Simulation summary

Crystal & Space group & System & Method & Result \\
\hline
B19 VPt & - & +3% strain applied along the [001] axis & r2SCAN meta-GGA & lowest ω$_{opt}$(Γ) (< 0 if imaginary) 87.13 cm-1 \\
rhombohedral Ba$_{3}$NiO$_{4}$ & #167 & under uniaxial strain of +2.4% in the [11-20] direction, other dimensions fixed & MACE-MPA-0+D3(BJ) (machine-learned potential) & lowest ω$_{opt}$(Γ) (< 0 if imaginary) 52.30 cm-1 \\
orthorhombic W$_{2}$IrNi & #25 & -1.5% strain applied along the [100] axis & r2SCAN meta-GGA & lowest ω$_{opt}$(Γ) (< 0 if imaginary) 90.12 cm-1 \\
KGaO2 & P63/mmc & - & r²SCAN+D3(BJ)-ATM & lowest ω$_{opt}$(Γ) (< 0 if imaginary) 70.18 cm-1; average high-frequency dielectric constant 3.480; n$_{avg}$ (long-wavelength limit, mean over directions) 1.865; n$_{e}$ − n$_{o}$ -0.095 \\
monoclinic InSe & #12 & under uniaxial strain of -4.5% in the [001] direction, other dimensions fixed & HSE06+D3 & lowest ω$_{opt}$(Γ) (< 0 if imaginary) 64.55 cm-1 \\
orthorhombic MoRhCu & #44 & - & HSE06 hybrid DFT & lowest ω$_{opt}$(Γ) (< 0 if imaginary) 154.7 cm-1 \\
trigonal AgSnGaF$_{6}$ & #149 & external pressure of 15 GPa & DFT (PBEsol) & lowest ω$_{opt}$(Γ) (< 0 if imaginary) -128.3 cm-1; average high-frequency dielectric constant 3.658; n$_{avg}$ (long-wavelength limit, mean over directions) 1.913 \\
trigonal Cd$_{3}$Hg$_{2}$Zn$_{3}$S$_{8}$ & #156 & external pressure of 3 GPa & Stillinger-Weber (force field) & lowest ω$_{opt}$(Γ) (< 0 if imaginary) 29.04 cm-1 \\
trigonal CsLiZnF$_{6}$ & #149 & +4.5% shear deformation between [11-20] and [1-100] & PET-OMat-S (machine-learned potential) & lowest ω$_{opt}$(Γ) (< 0 if imaginary) 39.85 cm-1 \\
rhombohedral In$_{4}$GaP$_{3}$As$_{2}$ & #160 & under uniaxial strain of +3% in the [11-20] direction, other dimensions fixed & DFT (PBEsol) & lowest ω$_{opt}$(Γ) (< 0 if imaginary) 33.74 cm-1 \\
SrSeO4 & I41/a & - & DFT (PBEsol) & lowest ω$_{opt}$(Γ) (< 0 if imaginary) 103.7 cm-1; average high-frequency dielectric constant 3.208; n$_{avg}$ (long-wavelength limit, mean over directions) 1.791; n$_{e}$ − n$_{o}$ -0.016 \\
tetragonal AgMgAsS$_{4}$ & #82 & - & DFT (PBEsol) & lowest ω$_{opt}$(Γ) (< 0 if imaginary) 63.34 cm-1; average high-frequency dielectric constant 7.565; n$_{avg}$ (long-wavelength limit, mean over directions) 2.751; n$_{e}$ − n$_{o}$ -0.104 \\